Computed values

## rock-salt LaSb in #225, (110)-oriented surface, 4.6 Å thick
DFT-r2SCAN results
E_vac − E_VBM: 4.03 eV

## monoclinic Ge2CSi3N8 in #6
DFT (LDA) results
remark: doubtful: the cell and its end members may not have kept one structure
E_mix (ref. Ge3Si3N8 and C3Si3N8, both Pm): 0.816 meV per atom

## tetragonal GaAlP2 in #115, neutral H_i center, pure-element reservoirs, 32-atom supercell
MACE-MPA-0+D3(BJ) (machine-learned potential) results
energy of formation: 1.23 eV

## tetragonal Ca2ZrTiO6 in #87
rigid-ion Morse (force field) results
largest normal-mode wavenumber at the simulation cell's Brillouin-zone center: 933.8 1/cm

## 211 MAX phase Nb2AlC, Ge_Al center, 1-in-8 replacement
DFT-r2SCAN results
energy of substitution: 0.22 eV

## chalcopyrite MgSnAs2 in #122, (110)-oriented surface, 10.8 Å thick
SevenNet-0 (machine-learned potential) results
specific surface energy: 0.48 J m-2

## trigonal Mg2VBr6 in #162, Se_Br center, 5.56% Se doping
DFT-PBE results
cell spin magnetic moment: 8 μ_B
largest local spin magnetic moment μ_spin: 2.764 μ_B

## HgSb2O6 in P-31m
DFT-r2SCAN results
V/N: 13.3 Å^3/atom

## tetragonal Li4NH in #88, (110)-oriented surface, 3.4 Å thick
DFT-r2SCAN results
specific surface energy: 0.79 J m-2

## B11 TiAg, (110)-oriented surface, 8.1 Å thick
WC results
remark: doubtful: it includes the strain energy of another functional's geometry
specific surface energy: 1.83 J m-2

## Ta2W3Mo in Cmm2, (010) surface, 6.8 Å film
DFT-PBEsol results
average DOS within approximately ±0.2 eV of the Fermi level: 0.880 states/eV per atom

## 2H-ZnS, Al_Zn center, 1-in-18 replacement
HSE06+D3(BJ) results
theoretical largest spacing between adjacent energy levels near the Fermi level: 3.112 eV
theoretical E_gap (HOMO-LUMO): 0.000 eV
cell spin magnetic moment: 0.999 μ_B
largest local spin magnetic moment μ_spin: 0.021 μ_B
experiment: undoped ZnS (2H, P63mc): band gap = 3.91 eV (2 K, gap at Gamma)

## beta-MoSi2 in #180, (0001)-oriented surface, 11.0 Å thick
DFT-PBE results
workfunction: 4.19 eV
experiment: MoSi2 (I4/mmm): work function = 4.73 eV

## β-GaS in P63/mmc, sheet, 1 layer
DFT (LDA) results
E_vac − E_VBM: 6.30 eV
experiment: GaS (P63/mmc): ionisation energy = 6.5 eV

## tetragonal LaNiSi in #109
DFT-r2SCAN results
average DOS within approximately ±0.4 eV of the Fermi level: 0.705 states/eV per atom

## MoVS2Se2 in P-6m2, neutral Se vacancy, 24-atom cell, from the pure elements
MACE-MPA-0 (machine-learned potential) results
remark: doubtful: it includes the strain energy of another functional's geometry
energy of formation: 1.91 eV

## rhombohedral Li5Bi in #155, (10-10)-oriented surface, 4.5 Å thick
DFT-PBE results
mean NN distance: 2.776 Å
film thickness (nucleus to nucleus): 4.738 Å
minimum interatomic distance: 2.675 Å

## CoAl2 in P-3m1
AM05 results
theoretical electronic band gap: 0.00 eV

## monoclinic Bi3SbTe6 in #8, atomically thin sheet, 3L
DFT (LDA) results
remark: doubtful
electron affinity: 4.82 eV

## tolbachite (CuCl2), atomically thin sheet, 2L
PBE+D3(BJ) results
mean NN distance: 2.284 Å
thickness between the outermost atoms: 8.531 Å
mean spacing of neighbouring layers: 5.774 Å

## W2MoS3Se3 in Cm, sheet, 1 layer
PET-OMat-S+D3(BJ) (machine-learned potential) results
heat of formation: -0.68 eV atom⁻¹

## monoclinic TaWGe2Si2 in #8
DFT-r2SCAN results
heat of formation: -0.16 eV atom⁻¹

## tetragonal CuAl3 in #123
DFT-PBE results
unit-cell edge length a: 2.801 Å
unit cell dimension c: 7.728 Å

## WVS4 in P-6m2, Br substituting for S (next to 3 V), 25% Br
PBE+D3(BJ) results
cell spin magnetic moment: 0.000 μ_B
largest local spin magnetic moment μ_spin: 0.000 μ_B